DFT results

## Zn₃H₂I₄ (C2/c, #15)
DFT-HSE06 results
calculated band gap: 3.57 eV

## Ge4SbPTe4 (R3m)
DFT-HSE06 results
calculated band gap: 0.25 eV

## barium metasilicate (C2/c, #15)
DFT-HSE06 results
calculated band gap: 6.28 eV

## Cs₇CuPb₈ (Pa3̄, #205)
DFT-HSE06 results
calculated band gap: 0.93 eV

## Na₄ReO₅ (P1̄, #2)
DFT-HSE06 results
calculated band gap: 1.57 eV

## Ga7AlSb4As4 (P-42m)
DFT-HSE06 results
calculated band gap: 0.93 eV

## Sr₃BN₃ (P4/mmm, #123)
DFT-r2SCAN results
calculated band gap: 0.88 eV

## BeSc₂TiO₆ (Pnma, #62)
DFT-HSE06 results
calculated band gap: 5.10 eV

## NaLiGeP2 (P2/m)
DFT-r2SCAN results
calculated band gap: 0.31 eV

## WB₂S₄ (R3m, #160)
r2SCAN+rVV10 results
calculated band gap: 1.52 eV

## YBiAl₂S₆ (Pmn2₁, #31)
DFT-r2SCAN results
calculated band gap: 2.03 eV

## BaSn₂TeSe₂ (P3̄m1, #164)
TASK results
calculated band gap: 1.48 eV